InSnTe (R-3m) by LDA → computed band gap 0.00 eV
Ge<sub>3</sub>SiSn<sub>2</sub> (P3m1, no. 156) by r²SCAN → computed band gap 0.00 eV
rock salt zinc oxide (Fm-3m, no. 225) by HSE03 → computed band gap 2.41 eV [experimental value: ZnO (hexagonal): band gap 3.2 eV (300 K, direct)]
CaPtO3 (Cmcm) by HSE → computed band gap 3.09 eV
AuGaMg<sub>2</sub>S<sub>4</sub> (I-42m, no. 121) by GGA-PBEsol → computed band gap 1.40 eV
Ta4W4CuRu (Cmmm) by HSE → computed band gap 0.00 eV
Ag<sub>2</sub>LaSi<sub>2</sub> (Fmmm, no. 69) by AM05 → computed band gap 0.00 eV
ordered Al<sub>0.5</sub>Ga<sub>1.5</sub>NAs (P3m1, no. 156), P = 4 GPa by GGA-PBEsol → computed band gap 0.00 eV